| Formula | System | Method | Remark | Quadrupole coupling C_Q of ⁶⁷Zn [MHz] |
|---|---|---|---|---|
| amorphous mixed oxide of indium, gallium and zinc in the atomic proportions 1:1:2 | Zn atom (bonded to 4 O at 1.92 to 2.05 Å), no defects, quench #1 | LAK on r2SCAN geometries | such values missed their lab check; a learned potential made the glass | 32.0 |